When HgSbNI2 in Amm2, No. 38 is calculated with HSE06@PBE, the calculated direct band gap is 2.333 eV. When ordered In0.2Al0.8P0.6As0.4 in R3m, No. 160 (biaxially strained by +0.8% in the (0001) plane) is calculated with GFN1-xTB (tight binding), the strain energy is 1.166 meV atom⁻¹ and the half-trace of the in-plane stress tensor (compression negative) is 1.039 GPa. We ran WC on NaSbSe2 in R-3m and found that its elastic tensor component C33 is 50.28 GPa, its elastic tensor component C44 is 23.74 GPa, its isotropic Poisson ratio (VRH) is 0.253, its isotropic aggregate V_P is 3.772 km s⁻¹, its polycrystalline shear wave velocity is 2.168 km s⁻¹ and its Debye temperature derived from elastic moduli is 242.5 K. When K2MnPI in Ima2, No. 46 (moments aligned ferromagnetically) is calculated with DFT-PBE, the ΔE_f is -0.57 eV per atom.